Calculated properties

With PBEsol, we obtain for Rh3CuAl2 in P4/mmm a mean density of states in a window of roughly ±0.4 eV centred on E_F of 0.604 states/eV per atom.

With LDA, we obtain for Mg2Y2AgAu3 in I4mm a mean density of states in a window of roughly ±0.4 eV centred on E_F of 0.554 states/eV per atom.

Calculations on Sc2Ti2Sn2O in I4/mmm with HISS yield a mean density of states in a window of roughly ±0.4 eV centred on E_F of 0.656 states/eV per atom.

With HISS, we obtain for TaRhZn2 in P4mm a mean density of states in a window of roughly ±0.4 eV centred on E_F of 0.242 states/eV per atom.

Calculations on Zr6Ru5Pd in C2/m with optB86b-vdW yield a mean density of states in a window of roughly ±0.4 eV centred on E_F of 0.584 states/eV per atom.

With r2SCAN-L, we obtain for substitutional In on the Sn site (InSn) in Cu2HgSnSe2Te2 in C2 (25% In) a mean density of states in a window of roughly ±0.4 eV centred on E_F of 0.319 states/eV per atom.

Calculations on Ta4NbCN4 in P3m1 with LDA yield a mean density of states in a window of roughly ±0.4 eV centred on E_F of 0.320 states/eV per atom.

Calculations on substitutional Ti on the Mo site (TiMo) (site 1 of 5) in TaWMo5 in I4mm (1 in 25) with HSE06 yield a mean density of states in a window of roughly ±0.4 eV centred on E_F of 0.374 states/eV per atom.

With GFN1-xTB (tight binding), we obtain for substitutional Sn on the C site (SnC) (site 6 of 6) in GeSiC3 in Cm (1 in 18) a mean density of states in a window of roughly ±0.4 eV centred on E_F of 0.132 states/eV per atom.

With PBEsol, we obtain for substitutional Mn on the Au site (MnAu) in Au2AgAlTe4 in I-42m (1 in 8) a mean density of states in a window of roughly ±0.4 eV centred on E_F of 0.491 states/eV per atom, a near-E_F spin polarization of 6.51 %, a total spin magnetic moment of the cell of 3.9 μB and a highest spin moment of any atom of 3.966 μB.

With AM05, we obtain for a neutral Pd interstitial (Pd_i) in BaPd4B in Pnma (24-atom cell) a mean density of states in a window of roughly ±0.4 eV centred on E_F of 0.297 states/eV per atom.

Calculations on neutral antisite Pt on the La sublattice (PtLa) (next to 2 Pt and 2 Ru) in La8Ru3Pt2 in P-1 (26-atom cell) with r2SCAN+SOC yield a mean density of states in a window of roughly ±0.4 eV centred on E_F of 0.701 states/eV per atom.